Calculated properties

Compound  Case  Theory  Remark  Result
the reaction H2* → 2 H* on Rh(211) precovered with 2.8 CH2CHCH2 per nm²  1.07 nm² cell  RPBE//rev-vdW-DF2  the barrier may be too high, as the path starts above the reactants' lowest state  Ea of the reverse step, with the products adsorbed apart as the reference 0.98 eV; saddle-point energy with respect to the gaseous reactant 0.46 eV; ΔETS relative to the clean surface (gas-phase reference for both) 0.82 eV
the reaction CH3* → CH2* + H* on Al/Co-terminated CoAl(110) precovered with 7.7 CH3 per nm²  0.91 nm² cell  RPBE//rev-vdW-DF2  -  Ea of the reverse step, with the products adsorbed apart as the reference 0.36 eV; ΔETS relative to the clean surface (gas-phase reference for both) 1.21 eV
CH2C(O)CHCCH* → CH2CCHCCH* + O* on Al-precovered Al/Ir-terminated IrAl(110) (11.7 Al/nm²)  lateral cell area: 1.02 nm²  RPBE//rev-vdW-DF2  the surface itself rearranges; an adsorbed state may be short-lived  Ea of the reverse step, with the products adsorbed apart as the reference 1.89 eV
reaction (Cp)* → cyclo[CCHCHCHCH]* + H* on Si-terminated PtSi(011) (axes b < a < c) precovered with 15.8 Si per nm²  lateral cell area: 1.58 nm²  r2SCAN+rVV10//rev-vdW-DF2  the same calculation in rev-vdW-DF2 missed its lab check on clean surfaces' barriers; the surface itself rearranges; the layer rearranges into a lower form than its reference; an adsorbed state may be short-lived; the search may have missed a lower arrangement of the layer  Ea of the reverse step, with the products adsorbed apart as the reference 1.72 eV
CH3CH2OH* → CH3CH2O* + H* on Mo(110) precovered with 2.9 (CH3)3CN/nm²  lateral cell area: 1.75 nm²  RPBE//rev-vdW-DF2  -  Ea of the reverse step, with the products adsorbed apart as the reference 1.66 eV
SiF4(ads) → SiF3(ads) + F(ads) on tetragonal WSi2(112) (Si termination, F precoverage 9.6 nm⁻²)  lateral cell area: 1.24 nm²  RPBE//rev-vdW-DF2  the surface itself rearranges; the layer rearranges into a higher form than its reference, and a lower one may exist; an adsorbed state may be short-lived; may include a further rebuilding of the surface  Ea of the reverse step, with the products adsorbed apart as the reference 1.43 eV
cleavage of H2O2* to 2 OH* on Ir(111) at 1.9 EtCp nm⁻² precoverage  lateral cell area: 1.61 nm²  RPBE//rev-vdW-DF2  -  Ea of the reverse step, with the products adsorbed apart as the reference 2.19 eV
splitting of Si3H8* into SiH3SiH2* and SiH3* on the silicon-terminated (10-12) face of TaSi2 already carrying 7.9 adsorbed bromine atoms per square nanometer  lateral cell area: 1.53 nm²  r2SCAN+rVV10//rev-vdW-DF2  the same calculation in rev-vdW-DF2 missed its lab check on clean surfaces' barriers; the surface itself rearranges; an adsorbed state may be short-lived; the layer has a lower arrangement that the search missed; the layer rearranges into a higher form than its reference, and a lower one may exist; may include a further rebuilding of the surface; only an estimate, as no saddle converged  Ea of the reverse step, with the products adsorbed apart as the reference 1.27 eV
splitting of surface-bound Si3H8 into surface-bound SiH3SiH2SiH2 and H on the Co/Si-terminated (100) face of CoSi already carrying 3.4 CH2CHCH2 adsorbates per square nanometer  lateral cell area: 1.17 nm²  optB88-vdW//rev-vdW-DF2  the same calculation in rev-vdW-DF2 missed its lab check on clean surfaces' barriers; the layer rearranges into a higher form than its reference, and a lower one may exist; the top lies below the separated reactants or products  Ea of the reverse step, with the products adsorbed apart as the reference -0.20 eV; saddle-point energy with respect to the gaseous reactant -1.41 eV
Cl loss from SiCl3OH* to give SiCl2OH* and Cl* on the Si-terminated (110) facet of Mo3Si already carrying 11.8 O adatoms per nm²  lateral cell area: 1.35 nm²  r2SCAN+rVV10//rev-vdW-DF2  the same calculation in rev-vdW-DF2 missed its lab check on clean surfaces' barriers; the surface itself rearranges; the layer rearranges into a lower form than its reference; the layer has a lower arrangement that the search missed  Ea of the reverse step, with the products adsorbed apart as the reference 1.26 eV
reaction SiH3CH3* → CH3* + SiH3* on Ru/Si-terminated CsCl-type RuSi(110) precovered with 8.2 CH3 per nm²  lateral cell area: 0.97 nm²  RPBE//rev-vdW-DF2  the surface itself rearranges; the layer rearranges into a higher form than its reference, and a lower one may exist; the saddle has no imaginary mode on a rigid slab; the saddle is mainly another motion than the bond's breaking  Ea of the reverse step, with the products adsorbed apart as the reference 0.98 eV
reaction Si2H6* + F* → SiH3SiH2* + HF* on Si-terminated tetragonal MoSi2(112) precovered with 14.5 F per nm²  lateral cell area: 1.24 nm²  r2SCAN+rVV10//rev-vdW-DF2  the same calculation in rev-vdW-DF2 missed its lab check on clean surfaces' barriers; the surface itself rearranges; an adsorbed state may be short-lived; the layer rearranges into a higher form than its reference, and a lower one may exist; the layer has a lower arrangement that the search missed; the barrier may be too high, as the path starts above the reactants' lowest state; may include a further rebuilding of the surface  Ea of the reverse step, with the products adsorbed apart as the reference 1.35 eV
SiHCl3* → SiHCl2* + Cl*, Ni/Si-terminated NiSi(111), 1.9 Me-amd nm⁻² precoverage  1.54 nm² cell, Me-amd: N,N'-dimethylacetamidinate  RPBE//rev-vdW-DF2  the layer rearranges into a higher form than its reference, and a lower one may exist; the search may have missed a lower arrangement of the layer; the path may rise further; only an estimate, as no saddle converged  Ea of the reverse step, with the products adsorbed apart as the reference 2.97 eV; saddle-point energy with respect to the gaseous reactant 1.27 eV
reaction HCOOH* + O* → HCOO* + OH* on Ru(10-15) precovered with 8.9 O per nm²  lateral cell area: 1.35 nm²  RPBE//rev-vdW-DF2  the layer rearranges into a higher form than its reference, and a lower one may exist; the search may have missed a lower arrangement of the layer  Ea of the reverse step, with the products adsorbed apart as the reference 0.79 eV; ΔETS relative to the clean surface (gas-phase reference for both) 1.35 eV
Si3H8* ⟶ SiH3SiHSiH3* + H* on a 8.9 nm⁻² Cl-precovered, Si-terminated IrSi(011) surface (b < a < c)  lateral cell area: 1.57 nm²  RPBE//rev-vdW-DF2  the layer rearranges into a higher form than its reference, and a lower one may exist  Ea of the reverse step, with the products adsorbed apart as the reference 1.16 eV
SiH3–Cl bond-breaking step SiH3Cl* → SiH3* + Cl* on Si-terminated NbSi2(10-12) with 3.9 N(CH3)2 nm⁻² preadsorbed  lateral cell area: 1.53 nm²  r2SCAN+rVV10//rev-vdW-DF2  the same calculation in rev-vdW-DF2 missed its lab check on clean surfaces' barriers; the surface itself rearranges; the layer rearranges into a higher form than its reference, and a lower one may exist; only an estimate, as no saddle converged  Ea of the reverse step, with the products adsorbed apart as the reference 0.98 eV
reaction H2* → 2 H* on Al-terminated Al3Ti(110) precovered with 21.4 H per nm²  lateral cell area: 1.4 nm²  rev-vdW-DF2  this method missed its lab check on clean surfaces' barriers; the surface itself rearranges; the barrier may be too high, as the path starts above the reactants' lowest state; the layer rearranges into a higher form than its reference, and a lower one may exist; DFT didn't follow the whole path  Ea of the reverse step, with the products adsorbed apart as the reference 1.19 eV